oxidation of the Al–As bond in the AlAs cluster model AlCl2(H2O)-AsH2 by H2O2 in aqueous solution, 1 M etchant, 3 extra explicit solvent waters, competing path to the lowest found, oxidation in multiple steps by ωB97M-V/C-PCM//B3LYP-D4 (remark: this method missed its lab check; the metal has fewer neighbors than in many solids, so may react far more easily than its film; the metal may hold too few waters; ωB97M-V's barriers on metals are below measured ones) -> maximum Gibbs energy rise from the reactants or any minimum to a later transition state at 25 °C 40.9 kJ mol⁻¹
clean (110) surface of tungsten, one impact of a neutral 50 eV Ar atom, arriving at 90° to the surface plane, directed at a point 0.1 Å from the center of the broadest gap among the uppermost atoms, line of approach 1.57 and 1.73 Å from two top tungsten atoms, target at 0 K, depths beneath the host's outermost atom, negative toward the vacuum by r²SCAN molecular dynamics (remark: one trajectory, not a mean) -> potential energy change at 141.6 fs 30.19 eV, potential energy change at 183.2 fs 24.20 eV, potential energy change at 602.8 fs 11.13 eV
amorphous In-Ga-O with In:Ga = 2:1, O atom (bonded to 2 In and 1 Ga at 1.92 to 2.14 Å), quenched, defect-free, sample ID 3 by r2SCAN (remark: such values missed their lab check; a learned potential made the glass) -> ¹⁷O quadrupolar coupling constant C_Q 3.55 MHz, EFG asymmetry parameter η 0.25
amorphous In-Zn-O with In:Zn = 5:1, O atom (bonded to 4 In; 3.44 Å from the defect) at interstitial H (charge -1; as a hydroxyl; nearest metals Zn at 2.5 Å, In at 2.6 Å, In at 2.9 Å, In at 2.9 Å and In at 3.0 Å) by HSE06 on r²SCAN geometries (remark: such values missed their lab check; a learned potential made the glass; it may ionize in a larger cell; metals trap two of the electrons, and in HSE06 such forms are almost never as stable as charge +1) -> ¹⁷O quadrupolar coupling constant C_Q -2.97 MHz